Formula & Space group & Method & Result \\
\hline
CsBaPS₄ & Pnma & HSE06 hybrid DFT & calculated E_g 3.48 eV \\
Zr₆NiGa₂ & P-62m & r2SCAN meta-GGA & density 6.90 g/cm^3; E_compound − E_competing phases 10 meV atom⁻¹; cohesive energy per atom 5.39 eV per atom; total density of states (TDOS) at E_F 1.07 per eV per atom \\